Simulation summary

formula & space group & case & functional & remark & result \\
\hline
Pd-Pt-Ni compound PdPtNi$_8$ & P4/m, no. 83 & - & r2SCAN+rVV10 & - & magnetization M 0.7 Bohr magnetons per atom \\
Sc-Rh-Zn-Cd compound ScRhZn$_3$Cd & R3m, no. 160 & - & mBEEF & - & directionally averaged hole effective mass (harmonic mean) 0.146 m_e \\
CuAt & F$\bar{4}$3m, no. 216 & - & HSEsol & without LO-TO splitting & maximum zone-center phonon frequency (no LO-TO splitting) 127 1/cm \\
strontium rhodium cobalt phosphide SrRhCoP$_2$ & I$\bar{4}$m2, no. 119 & - & GGA-PBEsol & - & formation enthalpy -0.9 eV atom⁻¹ \\
beryllium mercury zinc telluride BeHgZnTe$_3$ & Imm2, no. 44 & - & MS0 & - & volume 28 Å3/atom \\
InGaAs2O8 & C2 & - & MACE-MPA-0 (machine-learned potential) & - & G$_{VRH}$ 16.04 GPa; isotropic Young's modulus in the Voigt–Reuss–Hill (VRH) scheme 35.81 GPa; frequency of the highest optical mode at Γ in the computed cell 898.8 1/cm; isotropic Poisson ratio (VRH) 0.116; speed of sound (longitudinal, polycrystalline) 3.230 km/s; polycrystalline transverse sound velocity 2.129 km/s \\
Li-Ag compound Li$_5$Ag$_3$ & Cmmm, no. 65 & - & PBEsol+SOC & - & electronic density of states near the Fermi level (within about 0.2 eV) 0.350 states/eV per atom \\
VNb4 & C2/m & - & WC & - & electronic density of states near the Fermi level (within about 0.2 eV) 1.575 states/eV per atom \\
Ca4Ir2PdPtZn2 & Cm & - & LAK & doubtful: it includes the strain energy of another functional's geometry & formation enthalpy -0.7 eV atom⁻¹ \\
Mg-Ta-Cu compound MgTaCu$_2$ & P4/mmm, no. 123 & - & GGA-PBEsol & without LO-TO splitting & maximum zone-center phonon frequency (no LO-TO splitting) 263 1/cm \\
Ag3AlGa2O6 & C2/m & +2% uniaxial strain along [001] & GGA-PBEsol & - & calculated bandgap 0.9 eV \\
Mg-La-Zn compound Mg$_2$LaZn$_2$ & I4/mmm, no. 139 & biaxially strained by -3% in the (110) plane & SevenNet-l3i5 (machine-learned potential) & - & lowest optical phonon frequency at Γ (imaginary shown as negative) 55.37 1/cm \\
lanthanum bismuth aluminum oxide LaBiAl$_2$O$_6$ & R3, no. 146 & - & LDA & - & calculated bandgap 3.1 eV \\
Y-Zr-Al compound YZr$_2$Al & P4/mmm, no. 123 & - & vdW-DF-cx & - & electronic density of states near the Fermi level (within about 0.2 eV) 0.844 states/eV per atom \\
hafnium tantalum germanide HfTaGe$_4$ & C2/m, no. 12 & - & PET-OMat-S (machine-learned potential) & - & G$_{VRH}$ 53.73 GPa; isotropic Young's modulus in the Voigt–Reuss–Hill (VRH) scheme 139.3 GPa; isotropic Poisson ratio (VRH) 0.297; speed of sound (longitudinal, polycrystalline) 4.239 km/s; polycrystalline transverse sound velocity 2.279 km/s; elastic Debye temperature θ$_D$ 292.4 K \\
Zn$_2$Ge$_2$P$_2$SbAs & P1, no. 1 & biaxially strained by +0.8% in the (001) plane & LDA & - & energy relative to the unstrained structure 0.996 meV atom⁻¹; mean biaxial stress (tension positive) 0.896 GPa \\